r2SCAN predicts that ordered Sc0.6Al0.4N (Immm, #71) has a computed band gap of 0.94 eV.
r²SCAN+D4 predicts that arsenic substituting for sulfur in B1 magnesium sulfide (with 3.7% arsenic) has a net spin moment of the cell of 1 μB and a largest spin moment on one atom of 0.321 μB.
SevenNet-l3i5 (machine-learned potential) predicts that C12Si9Ta2Zr (P31m, #157) has a volume of 11.6 Å³ per atom.
r2SCAN gives B substituting for P in a sheet of Ti2Te2P (25% B) a density of states within about 0.4 eV of the Fermi level of 0.440 states/eV per atom.
r2SCAN gives the (11-20) surface plane of wurtzite gallium arsenide (P63mc, #186) (10.1 Å thick) an ionization energy of 5.39 eV. Measurements on GaAs (phase not stated) find an ionisation energy of 5.47 eV (photothreshold).
MS2 predicts that a sheet of PbZnSe2 (R3m) (4 layers) has a computed smallest direct gap of 1.000 eV.
PBE gives aluminum substituting for germanium (site 1 of 3) in ordered Ge1.5Si1.5N4 (Cc, #9) (1 of 6 replaced) a substitution energy of -1.23 eV.
HSE06 gives tin substituting for bismuth in a sheet of BiSbSeTe2 (1 of 4 replaced) (remark: doubtful) a computed widest gap near the Fermi level of 0.496 eV, a net spin moment of the cell of 0.500 μB and a largest spin moment on one atom of 0.087 μB.
PET-OMat-S (machine-learned potential) gives Mo3NbTaTi (Cmm2, #35) a bulk modulus of 198 GPa.
PBE predicts that Al3B2P5 (Imm2) has a lattice constant a of 3.583 Å, a lattice constant b of 18.49 Å, a lattice constant c of 5.096 Å, a density of 2.532 g/cm³, a mean distance to the nearest neighbour of 2.131 Å and a shortest distance between two atoms of 2.003 Å.
PBE predicts that zinc blende germanium carbide (F-43m, #216) has an energy of mixing from C and Ge in the Fd-3m structure of 373.2 meV/atom.
PBE predicts that the (11-20) surface plane of BGaNP (R3m, #160) (9.6 Å thick) has an electron affinity of 4.17 eV.
HSE06@PBE gives a neutral sulfur-on-selenium antisite (site 4 of 7) in ordered MoS0.25Se1.75 (Pm, #6) (24-atom simulation cell) a computed widest gap near the Fermi level of 1.284 eV and a computed gap between filled and empty levels of 1.284 eV.
r2SCAN predicts that the (100) surface of InGaS2 (Pmn21) (3.8 Å film) has an electron affinity of 3.98 eV.
r2SCAN predicts that zirconium substituting for hafnium in ordered Hf0.5Ti0.5Si (Pmn21, #31) (with 12.5% zirconium) has a density of states within about 0.4 eV of the Fermi level of 0.321 states/eV per atom.
PBE predicts that the (010) surface of Sc2AlIn3N6 (C2/m) (4.8 Å film) (remark: doubtful: it includes the strain energy of another functional's geometry) has a surface energy of 1.93 J/m².
PBEsol predicts that AlN4Ti3 (P3m1, #156) has a lattice constant a of 3.200 Å, a lattice constant c of 10.41 Å, a density of 4.076 g/cm³, a mean distance to the nearest neighbour of 1.933 Å and a shortest distance between two atoms of 1.910 Å.
r2SCAN predicts that strontium substituting for barium in BaSn5 (P6/mmm, #191) (with 25% strontium) (remark: doubtful) has a density of states within about 0.4 eV of the Fermi level of 0.467 states/eV per atom.
PBE+U predicts that Co3ZnF8 (P2/m) has a magnetic moment of 0.75 μB per atom.
PBEsol predicts that AlGa2NP2 (Imm2, #44) has a lattice constant a of 3.616 Å, a lattice constant b of 3.666 Å and a lattice constant c of 15.02 Å.
PBEsol gives the (001) surface plane of CrB-type calcium monosilicide (9.7 Å thick) (remark: doubtful) a density of states within about 0.2 eV of the Fermi level of 0.250 states/eV per atom.
PBEsol gives the (11-20) surface plane of ordered AlP0.2As0.8 (R3m, #160) (8.0 Å thick) an ionization energy of 5.33 eV.
PBE predicts that Cs4Sn3PbF12 (Im-3m) (remark: doubtful: it includes the strain energy of another functional's geometry) has an energy of mixing from CsPbF3 and CsSnF3 in the Pm-3m structure of 0.296 meV/atom.
LDA gives the (0001) surface plane of PbTi3 (P63/mmc, #194) (4.7 Å thick) a mean distance to the nearest neighbour of 2.703 Å, a distance between the film's outermost nuclei of 3.172 Å and a shortest distance between two atoms of 2.607 Å.